First-principles data

Formula; Symmetry; Case; Method; Remark; Result
Mg₆SiSnGe; Imm2, no. 44; -; HSE06; doubtful: the step to a band edge, which was taken from another method's bands, may not hold here; theoretical lowest direct band-gap energy E_dir 0.623 eV
HfTiCl₈; P2, no. 3; neutral point defect Vac_Cl (site 3 of 4), 30-atom simulation cell; PBE+D3(BJ); -; "mean radial shift ⟨Δr⟩ of the defect's first neighbours (negative if inward) 0.417 angstrom; maximum change in position of a host atom 0.474 angstrom"
Ge₂Si; Cm, no. 8; neutral point defect Si_Ge (next to 4 Ge), 30-atom simulation cell; HSE06; -; "theoretical largest energy gap near the Fermi level 1.144 eV; theoretical E_LUMO − E_HOMO 1.144 eV"
Cd₂Zn₈Te₃S₃Se₄; Pm, no. 6; -; PBE; -; hole effective mass (harmonic mean over directions) 0.379 m_e